Computed values

According to CCSD(T)//PBE0-D3(BJ), the gas-phase reaction InH2(NCO) → InH2 + NCO (remark: not checked against measurements) has a bond dissociation energy at 298 K (as an enthalpy) of 396.7 kJ mol⁻¹.
At the ωB97M(2)//PBE0-D3(BJ) level, the gas-phase reaction MoO2F2 → MoO2F + F shows a bond dissociation energy at 298 K (as an enthalpy) of 545.2 kJ mol⁻¹.
According to CCSD(T)//PBE0-D3(BJ), the gas-phase reaction CdI → Cd + I has a bond dissociation energy at 298 K (as an enthalpy) of 83.8 kJ mol⁻¹.
According to ωB97M(2)//PBE0-D3(BJ), the gas-phase reaction BiCl2(OSiMe3) → BiCl2 + OSiMe3 (remark: not checked against measurements) has a bond dissociation energy at 298 K (as an enthalpy) of 333.0 kJ mol⁻¹.
According to PBE0-D3(BJ), the gas-phase reaction ScCl3(OH2) → ScCl3 + H2O (remark: not checked against measurements) has a bond dissociation energy at 298 K (as an enthalpy) of 117.2 kJ mol⁻¹ and an entropy of reaction at 298 K and 1 bar of 122 J/(mol K).
At the ωB97M-V//PBE0-D3(BJ) level, the gas-phase reaction Ti(C5Me5)F3 → Ti(C5Me5)F2 + F shows a bond dissociation energy at 298 K (as an enthalpy) of 524.6 kJ mol⁻¹, a Gibbs free energy of reaction at 298 K and 1 bar of 482 kJ mol⁻¹, a Gibbs free energy of reaction at 500 K and 1 bar of 452 kJ mol⁻¹ and a Gibbs free energy of reaction at 700 K and 1 bar of 423 kJ mol⁻¹.
According to CCSD(T)//PBE0-D3(BJ), the gas-phase reaction FeCpCl(CO)2 → FeCl(CO)2 + Cp (remark: not checked against measurements; a ground state's spin is unsure; a large T1 diagnostic) has a bond dissociation energy at 298 K (as an enthalpy) of 342.2 kJ mol⁻¹.
At the ωB97M(2)//PBE0-D3(BJ) level, the gas-phase reaction Zn(CH2SiMe3)Cl → ZnCl + CH2SiMe3 (remark: the same calculation in ωB97M-V missed its lab check) shows a bond dissociation energy at 298 K (as an enthalpy) of 323.6 kJ mol⁻¹.
According to PBE0-D3(BJ), the gas-phase reaction GeCl3(OSiH3) → GeCl3 + OSiH3 (remark: not checked against measurements) has a bond dissociation energy at 298 K (as an enthalpy) of 400.4 kJ mol⁻¹ and an entropy of reaction at 298 K and 1 bar of 159 J/(mol K).
At the CCSD(T)//PBE0-D3(BJ) level, the gas-phase reaction RuCp2 → RuCp + Cp (remark: not checked against measurements) shows a bond dissociation energy at 298 K (as an enthalpy) of 612.6 kJ mol⁻¹.
At the CCSD(T)//PBE0-D3(BJ) level, the gas-phase reaction SnCl2(NMe2)2 → SnCl(NMe2)2 + Cl (remark: the program warned about an electronic state) shows a bond dissociation energy at 298 K (as an enthalpy) of 388.7 kJ mol⁻¹.
At the ωB97M(2)//PBE0-D3(BJ) level, the gas-phase reaction SnCl3(NiPr2) → SnCl3 + NiPr2 (remark: not checked against measurements) shows a bond dissociation energy at 298 K (as an enthalpy) of 258.3 kJ mol⁻¹.
At the r²SCAN-D4//PBE0-D3(BJ) level, the gas-phase reaction Ge(triaz)2 → Ge(triaz) + triaz (triaz: 1,3-diisopropyltriazenido) (remark: not checked against measurements) shows a bond dissociation energy at 298 K (as an enthalpy) of 251.6 kJ mol⁻¹.
At the r²SCAN-D4//PBE0-D3(BJ) level, the gas-phase reaction LaCp3(SMe2) → LaCp3 + Me2S (remark: not checked against measurements) shows a bond dissociation energy at 298 K (as an enthalpy) of 67.2 kJ mol⁻¹.
According to PBE0-D3(BJ), the gas-phase reaction Ti(CH2tBu)Cl3 → TiCl3 + CH2tBu has a bond dissociation energy at 298 K (as an enthalpy) of 201.9 kJ mol⁻¹ and an entropy of reaction at 298 K and 1 bar of 189 J/(mol K).
At the ωB97M(2)//PBE0-D3(BJ) level, the gas-phase reaction Y(OSiMe3)3 → Y(OSiMe3)2 + OSiMe3 (remark: not checked against measurements) shows a bond dissociation energy at 298 K (as an enthalpy) of 533.1 kJ mol⁻¹.
At the PBE0-D3(BJ) level, the gas-phase reaction GaEtCl2 → GaEtCl + Cl (remark: not checked against measurements) shows a bond dissociation energy at 298 K (as an enthalpy) of 418.7 kJ mol⁻¹ and an entropy of reaction at 298 K and 1 bar of 146 J/(mol K).
According to ωB97M(2)//PBE0-D3(BJ), the gas-phase reaction MgCp(NHtBu) → MgCp + NHtBu (remark: not checked against measurements) has a bond dissociation energy at 298 K (as an enthalpy) of 316.6 kJ mol⁻¹.
According to ωB97M(2)//PBE0-D3(BJ), the gas-phase reaction GaMe2(NEt2) → GaMe(NEt2) + Me (remark: not checked against measurements) has a bond dissociation energy at 298 K (as an enthalpy) of 326.6 kJ mol⁻¹.
According to PBE0-D3(BJ), the gas-phase reaction GeCl3(SMe) → GeCl3 + SMe (remark: not checked against measurements) has a bond dissociation energy at 298 K (as an enthalpy) of 288.2 kJ mol⁻¹ and an entropy of reaction at 298 K and 1 bar of 168 J/(mol K).
According to ωB97M(2)//PBE0-D3(BJ), the gas-phase reaction Zr(NiPr2)(OMe)3 → Zr(OMe)3 + NiPr2 (remark: not checked against measurements) has a bond dissociation energy at 298 K (as an enthalpy) of 356.6 kJ mol⁻¹.
According to ωB97M-V//PBE0-D3(BJ), the gas-phase reaction Ca(NMe2)2 → Ca(NMe2) + NMe2 (remark: not checked against measurements) has a bond dissociation energy at 298 K (as an enthalpy) of 265.6 kJ mol⁻¹, a Gibbs free energy of reaction at 298 K and 1 bar of 214 kJ mol⁻¹, a Gibbs free energy of reaction at 500 K and 1 bar of 178 kJ mol⁻¹ and a Gibbs free energy of reaction at 700 K and 1 bar of 142 kJ mol⁻¹.
At the PBE0-D3(BJ) level, the gas-phase reaction WCl5(NiPr2) → WCl5 + NiPr2 (remark: not checked against measurements; spin-orbit coupling is treated only roughly) shows a bond dissociation energy at 298 K (as an enthalpy) of 169.5 kJ mol⁻¹ and an entropy of reaction at 298 K and 1 bar of 219 J/(mol K).
According to ωB97M-V//PBE0-D3(BJ) in PySCF, the gas-phase reaction ZnEt2(thf) → ZnEt2 + THF (thf: tetrahydrofuran) (remark: not checked against measurements) has a bond dissociation energy at 298 K (as an enthalpy) of 35.3 kJ mol⁻¹.